Computed values

Compound; Symmetry; System; Functional; Result
monoclinic CoNi₃Si₄; Pm; -; GGA-PBEsol; "a-axis length 5.140 Å; b 3.241 Å; cell length c 5.624 Å"
cobalt metal; -; thin (001)-oriented layer, film thickness ~10 Å; GGA-PBEsol; magnetization M 1.7 μB/atom
orthorhombic Na₄SeSO₈; F222; -; r²SCAN; εs 6
orthorhombic Nb₂CN; Pmmn; -; r²SCAN; DOS near EF (about ±0.4 eV) 0.391 states/eV per atom